Simulation summary

rearranged ScHCl₂⁺ → ScCl₂⁺ + H (gas phase) by ωB97M-V//ωB97X-D3(BJ) (remark: not checked against measurements) -> reaction energy for dissociation at 0 K 1.02 eV
gas-phase dissociation MoCl4(OMe)⁻ → MoCl3(OMe)⁻ + Cl by ωB97M-V//ωB97X-D3(BJ) (remark: not checked against measurements; far from the other functionals) -> reaction energy for dissociation at 0 K 3.56 eV
gas-phase dissociation SnHEt2⁺ → SnEt2 + H⁺ by ωB97M-V//ωB97X-D3(BJ) (remark: not checked against measurements) -> reaction energy for dissociation at 0 K 8.96 eV
gas-phase dissociation Hf(OMe)4⁺ → Hf(OMe)3⁺ + OCH3 by ωB97M-V//ωB97X-D3(BJ) (remark: not checked against measurements) -> reaction energy for dissociation at 0 K 1.89 eV
formation of the CH₂⁻ fragment ion from gas-phase CH₂CN⁻ by neutral loss of CN, parent molecule: cyanomethyl radical by ωB97M-V//ωB97X-D3(BJ) (remark: not checked against measurements) -> reaction energy for dissociation at 0 K 7.07 eV
gas-phase dissociation InH2(NHtBu)⁺ → InH(NHtBu)⁺ + H by ωB97M-V//ωB97X-D3(BJ) (remark: not checked against measurements) -> reaction energy for dissociation at 0 K 1.61 eV
I⁺ loss from the rearranged gas-phase RhI₃⁺ ion to give RhI₂ by ωB97M-V//ωB97X-D3(BJ) (remark: not checked against measurements; includes a large, rough spin-orbit shift; a ground state's spin is unsure) -> reaction energy for dissociation at 0 K 2.97 eV
dissociation of MnCl(CO)⁺ into MnCl⁺ and CO in the gas phase by ωB97M-V//ωB97X-D3(BJ) (remark: not checked against measurements) -> reaction energy for dissociation at 0 K 1.23 eV
ReOCl₂⁻(g) → ReCl₂(g) + O⁻(g) by ωB97M-V//ωB97X-D3(BJ) (remark: not checked against measurements) -> reaction energy for dissociation at 0 K 6.95 eV
TaHF₂⁻(g) → TaF₂⁻(g) + H(g) by ωB97M-V//ωB97X-D3(BJ) (remark: not checked against measurements; a ground state's spin is unsure) -> reaction energy for dissociation at 0 K 2.57 eV
ZrF₂(OH)⁻(g) → ZrF(OH)(g) + F⁻(g) by ωB97M-V//ωB97X-D3(BJ) (remark: not checked against measurements; a ground state's spin is unsure) -> reaction energy for dissociation at 0 K 4.36 eV
gas-phase dissociation Ir(MeCp)(CO)⁻ → Ir(CO)⁻ + MeCp by ωB97M-V//ωB97X-D3(BJ) (remark: not checked against measurements) -> reaction energy for dissociation at 0 K 3.75 eV
gas-phase dissociation Al(acac)3⁻ → Al(acac)2⁻ + acac, acac: acetylacetonato by ωB97M-V//ωB97X-D3(BJ) (remark: not checked against measurements; a ground state's spin is unsure; spin-contaminated) -> reaction energy for dissociation at 0 K 3.49 eV
fragmentation pathway [SF₂Cl]⁺ → SFCl + [F]⁺ (gas phase) by ωB97M-V//ωB97X-D3(BJ) (remark: not checked against measurements) -> reaction energy for dissociation at 0 K 11.48 eV
gas-phase dissociation AsH2(tBu)⁺ → AsH2⁺ + tBu by ωB97M-V//ωB97X-D3(BJ) (remark: not checked against measurements) -> reaction energy for dissociation at 0 K 3.18 eV
TiBr₄⁻(g) → TiBr₃(g) + Br⁻(g) by ωB97M-V//ωB97X-D3(BJ) (remark: not checked against measurements; unsure, as CCSD(T) disagrees) -> reaction energy for dissociation at 0 K 2.89 eV
dissociation of GeF(OH)₃⁺ into GeF(OH)₂⁺ and OH in the gas phase by ωB97M-V//ωB97X-D3(BJ) (remark: not checked against measurements) -> reaction energy for dissociation at 0 K 1.42 eV
gas-phase dissociation CCl3Br⁺ (in loosely held pieces) → CCl3 + Br⁺ by ωB97M-V//ωB97X-D3(BJ) (remark: not checked against measurements) -> reaction energy for dissociation at 0 K 3.93 eV
gas-phase dissociation GeH2(NMe3)⁻ (in loosely held pieces) → GeH(NMe3)⁻ (as loosely held pieces) + H by ωB97M-V//ωB97X-D3(BJ) (remark: not checked against measurements) -> reaction energy for dissociation at 0 K 2.88 eV
MoCl₂Br₃⁻(g) → MoClBr₃(g) + Cl⁻(g) by ωB97M-V//ωB97X-D3(BJ) (remark: not checked against measurements) -> reaction energy for dissociation at 0 K 2.54 eV
gas-phase dissociation [(InF3)2]⁻ (rearranged) → InF3⁻ + InF3 by ωB97M-V//ωB97X-D3(BJ) (remark: not checked against measurements) -> reaction energy for dissociation at 0 K 2.65 eV
Al(SiH₃)Cl⁻(g) → Al(SiH₃)⁻(g) + Cl(g) by ωB97M-V//ωB97X-D3(BJ) (remark: not checked against measurements) -> reaction energy for dissociation at 0 K 5.09 eV
gas-phase dissociation AlMe(NiPr2)⁺ → Al(NiPr2)⁺ + CH3 by ωB97M-V//ωB97X-D3(BJ) (remark: not checked against measurements) -> reaction energy for dissociation at 0 K 3.66 eV
gas-phase fragmentation [CH₃Cl]⁻ (weakly associated fragments) → [CH₂Cl]⁻ + H by ωB97M-V//ωB97X-D3(BJ) (remark: not checked against measurements) -> reaction energy for dissociation at 0 K 3.69 eV
CHI⁻(g) → CH⁻(g) + I(g) by ωB97M-V//ωB97X-D3(BJ) (remark: not checked against measurements) -> reaction energy for dissociation at 0 K 3.07 eV
gas-phase dissociation BMe2(NMe3)⁺ → BMe(NMe3)⁺ + CH3 by ωB97M-V//ωB97X-D3(BJ) (remark: not checked against measurements) -> reaction energy for dissociation at 0 K 4.85 eV
fragmentation of gaseous MoF₂Cl⁺ to MoF₂⁺ and a neutral Cl atom by ωB97M-V//ωB97X-D3(BJ) (remark: not checked against measurements) -> reaction energy for dissociation at 0 K 3.56 eV
formation of the CF₃⁻ fragment ion from gas-phase (CF₃)₂CO⁻ by neutral loss of CF₃CO, parent molecule: hexafluoroacetone by ωB97M-V//ωB97X-D3(BJ) (remark: not checked against measurements) -> reaction energy for dissociation at 0 K 3.13 eV
gas-phase dissociation SiH2(NMe2)⁺ → SiH(NMe2)⁺ + H by ωB97M-V//ωB97X-D3(BJ) (remark: not checked against measurements) -> reaction energy for dissociation at 0 K 3.94 eV
the gas-phase dissociation BCl2(AsH3)⁻ → BCl(AsH3)⁻ (rearranged) + Cl by ωB97M-V//ωB97X-D3(BJ) (remark: not checked against measurements) -> reaction energy for dissociation at 0 K 1.97 eV
dissociation of MgCl(OH)⁺ into MgCl⁺ and OH in the gas phase by ωB97M-V//ωB97X-D3(BJ) (remark: not checked against measurements) -> reaction energy for dissociation at 0 K 1.57 eV
gas-phase dissociation SiF2(OSiMe3)⁻ → SiF(OSiMe3) + F⁻ by ωB97M-V//ωB97X-D3(BJ) (remark: not checked against measurements) -> reaction energy for dissociation at 0 K 3.26 eV